reaction MoCp2Cl2* → MoCp2Cl* + Cl* on Mo(110) precovered with 5.7 CH3 per nm², periodic surface cell of 1.75 square nanometres by RPBE//rev-vdW-DF2 (remark: any barrier to entering the layer is left out) => transition-state energy referenced to the vapor-phase reactant 1.83 eV
Ir (space group Fm-3m), cleavage through a sheet of Cd on Ir sites in the (111) plane, 3.91 Cd per nm² or 1 per 4 primitive cells of the plane, neutral cell, cut between atomic planes 2.22 Å apart by RPBE on rescaled r²SCAN geometries (remark: not checked against measurements) => relaxed work of separation W_sep (both surfaces combined) 3.21 J/m2
the reaction Al(CH3)Cl* → AlCl* + CH3* on Al-terminated Ni2Al3(10-11) by rev-vdW-DF2 (remark: the barrier may be too low, as DFT didn't follow the whole path) => Al–C distance in the transition state, breaking bond 2.52 Å, imaginary frequency of the transition state (magnitude, rigid slab) 83 cm^-1, Q_ads^TS (Bader, net) -0.82 e, ZPE correction to the forward barrier -0.02 eV
wurtzite aluminium nitride, Ca_Al–Zr_Al complex, charge -1, spin 1/2, about Cs symmetry, nucleus: Zr with 5 N at 2.07 to 2.73 Å, part of the defect and with the most spin by DD-PBE0 on HSE06 geometries (remark: hardly checked against measurements for such a metal; the orbital term is left out, and may be large; the isotropic part lacks core polarization) => b(⁹¹Zr) (axial hf coupling, A∥ = a + 2b) -12.0 MHz